Formula; Space group; Theory; Elastic constant C44 [GPa]; Poisson's ratio (Hill average); Longitudinal speed of sound in a polycrystal [km/s]; Transverse speed of sound in a polycrystal [km/s]; Elastic Debye temperature [K]
rhombohedral ordered LiCdP₀.₅Sb₀.₅; R3m, no. 160; GGA-PBEsol; 28.53; 0.258; 4.154; 2.372; 283.1